Simulation summary

formula  system  functional  remark  substrate work function before coating [eV]
bare Al(111)  ordered monolayer of the phosphonic acid C2H7O3P (R-PO(OH)2 → RPO3H* + ½ H2, R = ethyl), 4.15 molecules per nm², 2 per cell  BEEF-vdW on rev-vdW-DF2 geometries  not checked against measurements  4.27